First-principles data

At the GGA-PBEsol level, LiMgPt4 (space group P-6) shows a density of states within about 0.2 eV of the Fermi level of 0.469 states/eV per atom.
At the GGA-PBE level, VSiCSn (space group P3m1) shows a density of states within about 0.2 eV of the Fermi level of 0.507 states/eV per atom, a mean Fermi velocity of 2.613 10⁵ m/s, a spin polarisation near the Fermi level of 54.97 % and a largest spin moment on one atom of 2.818 μB.
According to GGA-PBE, L12 Cu3Pd (space group Pm-3m) has a density of states within about 0.2 eV of the Fermi level of 0.364 states/eV per atom.
According to LDA, MgY4ScRh2 (space group R-3m) has a density of states within about 0.2 eV of the Fermi level of 0.984 states/eV per atom.